DFT results

niobium-doped WSe$_{2}$ with a dopant concentration of 10^20.3 cm⁻³, grown at 950 °C and anion share 0.7 was studied in VASP (PBEsol with hybrid band edges) (remark: an upper limit), where its log10 of the number of compensating elementary charges per cm³ equals 12.